First-principles data

Calculations on an additional iron atom in the amorphous InGaZnO₄ matrix (in the +3 charge state, mean over the most stable site of each cell) with r2SCAN (remark: a learned potential made the glass) yield a Bader charge on the Fe atom of 1.79 e and a total magnetic moment of 5 μB.